Simulation summary

Within r2SCAN+U, the TcCuO4 (123) surface (space group I-4) is found to have a surface formation energy of 0.19 J/m2. Within DFT (r2SCAN), RuAlB (space group Cmcm) is found to have an E_form of -0.27 eV per atom. Within Boltzmann transport at a constant relaxation time (r2SCAN's bands fitted to HSE06's, with spin-orbit coupling), CsLa2ZnTe4I (space group I4/mcm) (temperature: 900, bands: hse06, doping: 19) is found to have a thermoelectric power from the band structure alone for 10¹⁹ electrons/cm³ at 900 K of -361 uV/K, an electron inertial (conductivity) effective mass at 900 K for n = 10¹⁹ cm⁻³ of 0.57 m_0, a Nv*K* (n-type, 10¹⁹ cm⁻³, 900 K) of 0.9, a power factor S²σ at optimal electron doping at 900 K for a relaxation time of 10 fs of 16.4 μW/(cm K²), a maximum n-type power factor along the best axis at 900 K (τ = 10 fs) of 24.8 μW/(cm K²) and an n-type PF_best/PF_worst at 900 K and the optimal doping for the best axis of 29.3. Within r2SCAN+U, Mo4CoMgO8 (space group F-43m) is found to have a total magnetic moment per atom of 0.00 μB per atom. Within r2SCAN+rVV10, LuTe3 (space group Cmcm) is found to have a shear elastic modulus of 25 GPa and a tensile modulus of 63 GPa. ordered Hf0.5Ti0.5O2 (space group P-1) was studied in r2SCANh, where its high-frequency dielectric constant equals 5.02, its wavenumber of the lowest optical phonon at the Γ point equals 110 1/cm and its highest Γ-point phonon frequency including LO–TO splitting equals 848 1/cm. Within r2SCAN+rVV10, Ta2As (space group Pnnm) is found to have an intermediate principal plasma energy normalized to the largest of 0.94, a solar absorptance αs (flat surface) of 42 %, a T_vis (daylight, 10 nm thick film) of 23 %, a Q_LSP (−ε′/ε″) at 633 nm of 0.00, a reflectance (633 nm) of 54 % and a variation of reflectance R with polarisation at 633 nm of 7 points. Na2Si2O5 (space group I4_1) was studied in DFT (r2SCAN), where its total magnetic moment per atom equals 0.00 μB per atom. GaV2C MAX phase was studied in DFT (r2SCAN), where its atomic volume equals 11.8 Å³ per atom. Within hybrid DFT (HSE06), TiO2 (space group C2/m) is found to have a computed bandgap energy of 4.50 eV. Measurements on TiO2 (phase not stated) find a band gap of 3.2 eV (bulk). SbO2 (space group P4_2/mnm) was studied in DFT (r2SCAN), where its density ρ equals 6.27 g cm⁻³, its energy above the convex hull of competing phases equals 284 meV/atom, its cohesive energy equals 3.92 eV per atom and its electronic DOS g(EF) equals 0.30 per eV per atom. Experimentally, SbO2 (phase not stated) has a density of 6.64 g/cm³ (artificial, from specific gravity) and a cohesive energy of 4.1853 eV per atom (0 K). NbCu (space group P4/nmm) was studied in DFT (r2SCAN), where its atomic volume equals 15.2 Å³ per atom.